## iridium (Ir) (space group Fm-3m), foreign Co atom on the (111) crystal face, substitutional Co in the Ir edge row of a close-packed step (type B, triangular microfacet), Co–Co spacing 8.1 Å along the step, unreconstructed vicinal (332) with 12.5 Å terraces
DFT (PBEsol) results
remark: converged only to about 0.04 eV
work function change relative to the clean surface: 0.12 eV

## copper (Cu) (space group Fm-3m), foreign Pd atom on the (111) crystal face, Pd adatom attached to the close-packed B-type step (triangular microfacet) of unreconstructed vicinal (332), terrace width 11.7 Å, one Pd per 7.6 Å of step
DFT (PBEsol) results
remark: converged only to about 0.04 eV
work function change relative to the clean surface: -0.01 eV

## ruthenium monoaluminide (RuAl) (space group Pm-3m), adsorbed H* on the (110) facet, bulk-terminated stepped (5 4 -1) surface, step edge along [1-11], terrace width 10.9 Å, one H per 10.3 Å of step length, step site coordinated to 1 Ru at the foot of the step and 1 Ru at the step edge
DFT (PBEsol) results
remark: converged only to about 0.04 eV
work function change relative to the clean surface: -0.01 eV